Computed values

Li$_2$CrO$_2$ (P$\bar{3}$m1) by r2SCAN (remark: not the ground state) -> volume 12.7 Å³ per atom
KNaZn$_2$P$_2$ (P$\bar{3}$m1) by r2SCAN -> energy of formation -0.57 eV per atom